Experiment gives RhTi (phase not stated) a formation enthalpy of -143 kJ/mol (calorimetry at 1400 K, high-temperature mixing calorimetry). We ran SevenNet-0 (machine-learned potential) on B2 RhTi and found that its formation energy is -0.79 eV/atom.
As measured, CuO (tenorite, C2/c) has a formation enthalpy of -37.6 kcal/mol, or -0.815 eV/atom (298 K). We ran DFT (LDA) on CuO (cupric oxide) (space group P6₃mc) and found that its formation energy is -0.60 eV/atom.